Computed values

Q: What does r²SCAN+U give for Mn₂CuF₉ [P3̄m1]?
A: The heat of formation is -2.4 eV/atom.

Task: estimate the DFT-r2SCAN result for silver hexafluorosilicate [C2/m].
Answer: heat of formation -2.5 eV/atom

Task: estimate the DFT-HSE06 result for FeMgAgF₆ [P3̄1c].
Answer: heat of formation -2.7 eV/atom

In the lab, HfSiO4 (I41/amd) shows a formation enthalpy of -2050.6 kJ/mol (hafnon (zircon structure), 298 K, drop solution calorimetry).
Task: estimate the DFT-r2SCAN result for hafnium silicate [I4₁/amd].
Answer: heat of formation -3.5 eV/atom

Q: What does DFT-r2SCAN give for Be₁₅Co₈Hf₆ [Fm3̄m]?
A: The heat of formation is -0.2 eV/atom.

Task: estimate the r²SCAN+rVV10 result for MnC6O2N6H8 [C2/m].
Answer: heat of formation -0.2 eV/atom

Task: estimate the DFT-r2SCAN result for NbNaO₂ [P6₃/mmc].
Answer: heat of formation -2.5 eV/atom

Q: What does DFT-r2SCAN give for InCuPt₂ [P4/mmm]?
A: The heat of formation is -0.4 eV/atom.

Q: What does DFT-r2SCAN give for FeRe₃ [Pm3̄m]?
A: The heat of formation is 0.1 eV/atom.

Q: What does r²SCAN+rVV10 give for CaLi₂I₄ [Cmmm]?
A: The heat of formation is -1.6 eV/atom.

Task: estimate the r²SCAN+U result for La2MgNiO6 [R-3].
Answer: heat of formation -2.8 eV/atom

Task: estimate the DFT-r2SCAN result for MgScO₄B [Pmc2₁].
Answer: heat of formation -3.2 eV/atom

Task: estimate the DFT-r2SCAN result for V₂NaO₅ [Pmmn].
Answer: heat of formation -2.6 eV/atom

In experiments on MgCd (Pmma), the formation enthalpy is -16.3 kJ/mol for MgCd (B19).
Task: estimate the DFT-r2SCAN result for MgCd [Pmma].
Answer: heat of formation -0.1 eV/atom

Task: estimate the r²SCAN+rVV10 result for AgAlSnTe4 [I-4].
Answer: heat of formation -0.3 eV/atom

Task: estimate the DFT-r2SCAN result for Ga₃Mn₂ [I4/mmm].
Answer: heat of formation -0.1 eV/atom

Task: estimate the r²SCAN+rVV10 result for CdAg₂GeTe₄ [I4̄].
Answer: heat of formation -0.2 eV/atom

As measured, NaTe (phase not stated) has a formation enthalpy of -41.4 kcal/mol (298 K).
Q: What does DFT-HSE06 give for NaTe [Pbcn]?
A: The heat of formation is -0.8 eV/atom.

Q: What does DFT-r2SCAN give for Ga₂Ba₃O₅F₂ [I4/mmm]?
A: The heat of formation is -2.9 eV/atom.

Task: estimate the DFT-r2SCAN result for antiperovskite ZnMn₃N [Pm3̄m].
Answer: heat of formation -0.4 eV/atom

Q: What does DFT-HSE06 give for MnV2O5 [Cmcm]?
A: The heat of formation is -2.5 eV/atom.

Q: What does r²SCAN+U+rVV10 give for Mn₂CuO₅ [C2/c]?
A: The heat of formation is -1.5 eV/atom.

Q: What does HSEsol give for SnLa₂Se₅ [Pbam]?
A: The heat of formation is -1.6 eV/atom.

Measurements on Na2W2O7 (Cmce) find a formation enthalpy of -2485 kJ/mol.
Q: What does DFT-r2SCAN give for sodium ditungstate [Cmc2₁]?
A: The heat of formation is -2.3 eV/atom.

Q: What does DFT-r2SCAN give for NbLuSr₂O₆ double perovskite?
A: The heat of formation is -3.4 eV/atom.

Q: What does DFT-r2SCAN give for ZrY₂N₃ [P3̄m1]?
A: The heat of formation is -2.0 eV/atom.

Task: estimate the r²SCAN+rVV10 result for Bi₂Cs₂O₅ [P1].
Answer: heat of formation -1.4 eV/atom

Task: estimate the DFT-r2SCAN result for Nb2OsB2 [P4/mnc].
Answer: heat of formation -0.7 eV/atom

Task: estimate the DFT-r2SCAN result for Nb₂TaC₂ [R3̄m].
Answer: heat of formation -0.7 eV/atom

Q: What does DFT-r2SCAN give for Ir₂LiO₆ [P4₂/mnm]?
A: The heat of formation is -1.0 eV/atom.

Q: What does DFT-r2SCAN give for ZnMo₆Si [Pm3̄]?
A: The heat of formation is -0.2 eV/atom.

Task: estimate the rev-vdW-DF2 result for Sc2PbS [R3m].
Answer: heat of formation -1.2 eV/atom